Simulation summary

| Compound | Symmetry | Case | Functional | Remark | Highest Γ-point phonon frequency [cm^-1] |
|---|---|---|---|---|---|
| InGa3Te2Se2 | P3m1 | -2.4% biaxial strain in the (0001) plane | PBE+D3(BJ) | without LO-TO splitting | 298 |